Calculated properties

Formula & Symmetry & System & Method & Remark & Result \\
\hline
MgCdZn4O6 & #156 & - & HSE06@PBE & - & calculated band gap 1.7 eV \\
ordered PbS0.8Se0.2 & #71 & (100) slab, film thickness 8.6 Å & r2SCAN meta-GGA & - & calculated smallest direct gap 1.680 eV \\
GaBAs2 & #156 & - & DFT (PBEsol) & - & volume 18 Å³/atom \\
LiCuS & P42/mmc & - & DFT (PBEsol) & - & lattice constant a 3.940 Å; lattice constant c 5.373 Å; density 4.083 g/cm³; mean distance to the nearest neighbour 2.384 Å; mean distance from Cu to its 10 nearest neighbours 2.605 Å \\
PtCdPb & #129 & (100) slab, film thickness 14.2 Å & DFT-LDA & doubtful: it includes the strain energy of another functional's geometry & surface energy 0.8 J/m2 \\
MoFeP & #62 & (100) slab, film thickness 11.8 Å & DFT (PBE) & doubtful & density of states within about 0.2 eV of the Fermi level 1.000 states/eV per atom \\
ordered Ba0.5Sr0.5Ga1.5Al0.5 & #156 & (11-20) slab, film thickness 4.4 Å & DFT-LDA & doubtful & density of states within about 0.2 eV of the Fermi level 0.512 states/eV per atom \\
HfTaSe4 & #164 & V_Ta^0 defect, simulation box of 24 atoms & r2SCAN+D3(BJ) & - & density of states within about 0.4 eV of the Fermi level 0.296 states/eV per atom \\
Cs3SF & Pm-3m & - & r2SCAN+D4 & - & highest zone-centre vibration of the computed cell 248.0 cm⁻¹ \\
Ti2TaAl3 & #47 & (110) slab, film thickness 9.2 Å & optB86b-vdW & - & density of states within about 0.2 eV of the Fermi level 0.954 states/eV per atom \\
Hf3CN2 & #11 & C_i^0 defect, simulation box of 24 atoms & r2SCAN meta-GGA & - & density of states within about 0.4 eV of the Fermi level 0.205 states/eV per atom \\
LuScSi2O7 & #5 & P_O defect (site 3 of 4), substitution level 1/21 & DFT (PBEsol) & doubtful & substitution energy 7.2 eV \\